At the PBEsol level, BaRuV2O8 (P-3m1) shows a total magnetic moment per atom of 0.17 μ_B/atom. According to PBEsol, a neutral vacancy on the Cd sublattice (V_Cd) in ZrCd3 (Pm-3m) (32-atom cell, Cd-rich) has a formation energy of 1.87 eV. At the MS1 level, a sheet of WMo2O8 (P-3m1) (1 layer) shows a calculated bandgap energy of 0.00 eV. At the r²SCAN level, the (010) face of CsRbIn2O2 (Cm) (5.3 Å film) (remark: doubtful: the cells may differ in a second way, such as a distortion that only some of them made, so their differences needn't come from the stated change) shows a surface energy γ of 0.30 J/m2. At the PBEsol level, NaFeAlH6 (P312) shows a calculated largest eigenvalue gap in the neighborhood of the Fermi level of 1.293 eV and a calculated HOMO-LUMO energy gap ΔE_HL of 1.293 eV. At the r²SCAN level, a neutral Sn vacancy (site 1 of 3) in LaTa6Sn6 (P6/mmm) (26-atom cell) shows a density of states within about 0.4 eV of the Fermi energy of 0.521 states/eV per atom. According to r²SCAN+rVV10, the (010) face of BaCaO2 (Pnma) (7.3 Å film) has a calculated direct gap E_g,dir of 1.852 eV. According to r²SCAN, the (10-10) face of V2FePt6 (P-62m) (6.4 Å film) (remark: not the ground state) has a total magnetic moment per atom of 0.82 μ_B/atom. At the PBEsol level, a neutral vacancy on the As sublattice (V_As) (next to 4 Ga) in Ga7AlAs2Sb6 (Cm) (32-atom cell, from the pure elements) shows a formation energy of 2.60 eV. At the LDA level, Te-site I (I_Te) (site 2 of 2) in La8Bi3Te4Se (R-3m) (1 in 8) shows a density of states within about 0.4 eV of the Fermi energy of 0.510 states/eV per atom. At the HSE03 level, the (100) face of Ga2Al3P5 (C2) (17.3 Å film) shows an IP of 5.49 eV. At the HSE06 level, the (001) face of CaZnP (C2/m) (6.3 Å film) shows a calculated direct gap E_g,dir of 1.910 eV.